1. CuPd2Y3 [#123]: rVV10 (remark: doubtful: it includes the strain energy of another functional's geometry) E_form -0.68 eV per atom
2. ZnCd2Hg3Te6 [P3m1]: DFT (LDA) (remark: doubtful: it includes the strain energy of another functional's geometry) E_form -0.21 eV per atom
3. Cu2GaZr [#123]: DFT (LDA) (remark: doubtful: it includes the strain energy of another functional's geometry) E_form -0.19 eV per atom
4. BiS2Sb3Te4 [#6]: rVV10 E_form -0.25 eV per atom
5. CMoN2Nb2 [#139]: hybrid DFT (HSE06) E_form -0.64 eV per atom
6. In3GaN2As2 [Amm2]: r²SCAN+rVV10 (remark: doubtful: it includes the strain energy of another functional's geometry) E_form -0.07 eV per atom
7. Rh3IrAl4 [P4/mmm]: WC E_form -1.04 eV per atom
8. BPt3 [#182]: OFR2 E_form -0.16 eV per atom
9. Au3MgTi2 [#123]: SOGGA E_form -0.44 eV per atom
10. GaAlB2N4 [R3m]: DFT (r2SCAN) E_form -0.88 eV per atom
11. WNi2 [Immm]: hybrid DFT (HSE06) E_form 0.06 eV per atom
12. Ga3InS2Te2 [#156]: DFT (LDA) E_form -0.41 eV per atom